Computed values

At the r²SCAN+rVV10 level, Fm-3m Pt(100)/Pa-3 RuTe2(100) shows a shortest distance across of 2.52 Å and an interface dipole of 1.14 eV.

According to r²SCAN+rVV10, Im-3m Nb(110)/I-4 ZnGa2Se4(100) has a shortest distance across of 2.55 Å and an interface dipole of -0.939 eV.

At the r2SCAN level, the trirutile VTa2O6 (110) surface shows a surface energy of 1.15 J/m².

According to r²SCAN+rVV10, C2/m Sc2Si2O7(110)/I-42d AgAlS2(101), lattice match 2 has a work of separation of 0.993 J/m², a shortest distance across of 1.79 Å and an interface dipole of -0.810 eV.